Within r²SCAN+rVV10, HgBaI₄ (No. 141) is found to have a main component Vzz of the EFG tensor at Ba of -0.62 ×10²¹ V/m², an asymmetry parameter of the electric field gradient at Ba of 0.00, a magnitude of the Ba quadrupole coupling constant of 3.52 MHz, a frequency of the uppermost Ba NQR line of 1.76 MHz, a main component Vzz of the EFG tensor at I of 43.1 ×10²¹ V/m² and an asymmetry parameter of the electric field gradient at I of 0.40. Within r²SCAN shifted to the HSE06 gap, Cr₂TlKO₈ (No. 147) is found to have a long-wavelength refractive index of 2.06, an optical dielectric constant of 4.26, a refractive index at 589 nm of 2.16, an optical birefringence (λ → ∞) of 0.051, a birefringence (λ = 589 nm) of 0.055 and a νd of 14. SnInY (No. 156) was studied in r²SCAN, where its cell volume per atom equals 27.4 Å^3/atom. MnGa2MoO8 (Cmmm) was studied in r²SCAN+U, where its formation energy per atom equals -1.94 eV/atom. Within r²SCAN+rVV10 shifted to the HSE06 gap, Sr2SeS (P4/nmm) is found to have an E_onset (direct absorption, α = 1/μm) of 3.60 eV, a calculated absorption onset relative to the band gap of 0.45 eV, an E_onset (direct absorption, α = 10/μm) of 3.91 eV, an optical absorption coefficient for vertical transitions at a wavelength of 589 nm of 0.00 per μm and a η_max of an ideal 0.5 μm thick solar cell (direct transitions only) of 0.9 %. CaNiAsN (P4/nmm) was studied in r²SCAN, where its dNN(As–N) equals 1.80 Å, its dNN(Ni–As) equals 2.31 Å and its dNN(Ca–N) equals 2.34 Å. Within r²SCAN+SOC, Cr₄MnZnS₈ (No. 216) is found to have a manganese orbital moment m_orb for S ∥ a of 0.003 Bohr magnetons and a chromium orbital moment m_orb for S ∥ a of -0.019 Bohr magnetons. Within r²SCAN, PtY₆Se₄ (No. 63) is found to have a cell volume per atom of 24.9 Å^3/atom. Al₄Co₂Fe (No. 139) was studied in r²SCAN, where its calculated electronic band gap equals 0.00 eV. Within r²SCAN, Sr3Rh7Zn2 (R-3m) is found to have an imaginary part of the dielectric constant due to interband transitions at 0.5 eV of 72, an imaginary part of the dielectric constant due to interband transitions at 0.75 eV of 68, an imaginary part of the dielectric constant due to interband transitions at 1 eV of 54, an imaginary part of the dielectric constant due to interband transitions at 1.25 eV of 52, an imaginary part of the dielectric constant due to interband transitions at 1.5 eV of 31 and an imaginary part of the dielectric constant due to interband transitions at 2 eV of 22. LaMg2Bi3 (Pmc21) was studied in r²SCAN+rVV10, where its real dielectric function ε1(633 nm) equals 5.4 and its imaginary part of the dielectric function at 633 nm equals 20. SnPd₂IrSc₄ (No. 166) was studied in r²SCAN, where its imaginary part of the dielectric constant due to interband transitions at 3 eV equals 10 and its imaginary part of the dielectric constant due to interband transitions at 5 eV equals 13. ZnNi₃La₆ (No. 11) was studied in r²SCAN, where its Fermi-level DOS projected onto La 5d orbitals (per eV per La atom) equals 1.06, its Fermi-level DOS projected onto La 4f orbitals (per eV per La atom) equals 0.10, its Fermi-level DOS projected onto Ni 3d orbitals (per eV per Ni atom) equals 0.31 and its Fermi-level DOS projected onto Zn 3d orbitals (per eV per Zn atom) equals 0.012. Within r²SCAN+U+rVV10, Cr₂NaRb₃Cl₉ (No. 164) is found to have a cell volume per atom of 25.0 Å^3/atom. Within r²SCAN, Gd₂OSeF₂ (No. 176) is found to have a convex hull distance ΔE_hull of 0.0 meV atom⁻¹, a cohesive energy of 6.19 eV/atom and a density ρ of 7.44 g/cc. Within r²SCAN+U, Cr₂Li₅O₈ (No. 2) is found to have a calculated full band gap of the gapped spin channel of 3.37 eV.